Simulation summary

r²SCAN+SOC predicts that HfSbZn [P4/nmm] has a formation energy of -0.37 eV per atom.
PET-OMAD-S (machine-learned potential) predicts that ordered Hf1.5Zr0.5In [P-3m1] has a formation energy of -0.21 eV per atom.
DFT (LDA) gives Ag3K3Sb2 [R-3m] (remark: doubtful: it includes the strain energy of another functional's geometry) a formation energy of -0.31 eV per atom.
SCAN+rVV10 predicts that Nb3O10V [Pm] has a formation energy of -2.81 eV per atom.
SCAN predicts that AgAlCuZn [P4mm] has a formation energy of -0.15 eV per atom.
PET-MAD-S 1.6 (machine-learned potential) predicts that CMo2N2Nb2 [Imm2] has a formation energy of -0.62 eV per atom.
DFT-HSE06 predicts that Mo2PtTi2 [I4/mmm] (remark: doubtful: it includes the strain energy of another functional's geometry) has a formation energy of -0.58 eV per atom.
DFT-r2SCAN predicts that NaAg4Br5 [I4/mmm] has a formation energy of -0.81 eV per atom.
r²SCAN+SOC gives ordered Ba0.5Sr0.5LaAu4 [Immm] (remark: doubtful: it includes the strain energy of another functional's geometry) a formation energy of -0.84 eV per atom.
DFT-HSE06 predicts that Al2CaO6Ti [R-3] (remark: doubtful: it includes the strain energy of another functional's geometry) has a formation energy of -3.16 eV per atom.
BLYP predicts that K2AlH5 [P4/mmm] (remark: doubtful: it includes the strain energy of another functional's geometry) has a formation energy of -0.30 eV per atom.
PET-OMAD-S (machine-learned potential) predicts that CaCd2Zn2Te5 [R3m] has a formation energy of -0.54 eV per atom.
DFT-r2SCAN gives Ba2Cr2F2OSe2 [I4/mmm] (remark: not the ground state) a formation energy of -2.45 eV per atom.
BLYP predicts that Ca2Rh3Sb [R-3m] has a formation energy of -0.69 eV per atom.
TM gives Mg5SSe4 [I4/mmm] a formation energy of -1.35 eV per atom.
DFT-r2SCAN predicts that Cu2NiSr [R3m] has a formation energy of -0.04 eV per atom.